First-principles data

According to r²SCAN+rVV10, a substrate-free ZrO2 film 5 cation layers thick, cut parallel to the (211) plane of the antipolar Pbca crystal (indexed on a 10.1 × 5.3 × 5.1 Å cell, in-plane lattice relaxed, with areas as cut, bare) (remark: not checked against measurements) has a lower principal in-plane strain from the bulk's lattice (positive if tensile) of -1.33 %, a higher principal in-plane strain from the bulk's lattice (positive if tensile) of -1.15 % and an energy gained by relaxing the in-plane lattice of 12.8 meV per cation.
At the r²SCAN+rVV10 level, an unsupported 2-cation-layer (001) slab cleaved from ferroelectric o-Hf0.5Zr0.5O2 (Pca21) (polar axis c, Hf and Zr in alternate planes, in-plane lattice relaxed, with areas as cut, bare, faces named by its polarization as cut) (remark: not checked against measurements; the film left that phase as it relaxed, and what it became depends on the search) shows a lower principal in-plane strain from the bulk's lattice (positive if tensile) of -10.33 %, a higher principal in-plane strain from the bulk's lattice (positive if tensile) of 8.21 % and an energy gained by relaxing the in-plane lattice of 498.5 meV per cation.
At the r²SCAN+rVV10 level, an unsupported 6-cation-layer (100) slab cleaved from ferroelectric o-HfO2 (Pca21) (polar axis c, in-plane lattice relaxed, with areas as cut, bare) (remark: not checked against measurements; the film left that phase as it relaxed, and what it became depends on the search) shows a lower principal in-plane strain from the bulk's lattice (positive if tensile) of -6.21 %, a higher principal in-plane strain from the bulk's lattice (positive if tensile) of 7.83 % and an energy gained by relaxing the in-plane lattice of 117.8 meV per cation.
According to r²SCAN+rVV10, a freestanding anatase-phase (I41/amd) TiO2 nanosheet with (112) faces and 6 cation layers (in-plane lattice relaxed, with areas as cut, bare) (remark: not checked against measurements) has a lower principal in-plane strain from the bulk's lattice (positive if tensile) of -0.29 %, a higher principal in-plane strain from the bulk's lattice (positive if tensile) of 1.37 % and an energy gained by relaxing the in-plane lattice of 2.8 meV per cation.